With SG4, we obtain for Be2SeTe [P-4m2] an average high-frequency dielectric constant of 7.075, a polarization-averaged long-wavelength refractive index of 2.660 and a birefringence (ne − no) of 0.002.
With r2SCAN+D3(BJ), we obtain for Mg₃BeSeTe₂S [Cm, no. 8] (remark: doubtful: it includes the strain energy of another functional's geometry) an enthalpy of formation of -1.01 eV/atom.